* C6H4Cl2MnN2 (space group P2_1/c): r2SCAN+rVV10 net spin moment 0.00 μB per atom
* Ba8P3NBr4 (space group R-3m): r2SCAN+rVV10 shifted to the HSE06 gap refractive index extrapolated to infinite wavelength 2.29, high-frequency dielectric constant ε∞ 5.26, refractive index at 589 nm 2.65, long-wavelength Δn 0.038, birefringence at a wavelength of 589 nm 0.120, absorption threshold for vertical transitions at α = 1 μm⁻¹ 1.83 eV
* Ca3RhAl3Si2 (space group P-62m): r²SCAN ⟨ε2^inter⟩ (800–2500 nm) 17
* κ-Ga2O3 (space group Pna21): r²SCAN hole effective mass along c 4.5 m0, hole effective mass along a 18 m0, mh* along b 29 m0